{"compound": "IrPTe", "space_group": "P2₁3", "method": "DFT-r2SCAN", "energy liberated on incorporation of O₂ [eV per molecule]": 5.01, "first-step gravimetric O₂ capacity [%]": 8.6}
{"compound": "alpha-BaZn₂P₂", "method": "DFT-r2SCAN", "energy liberated on incorporation of O₂ [eV per molecule]": 7.76, "first-step gravimetric O₂ capacity [%]": 12.9}